Computed values

Q: What does AFQMC give for KAsS2 (P-3m1)?
A: The cohesive energy Ec is 3.033 eV atom⁻¹.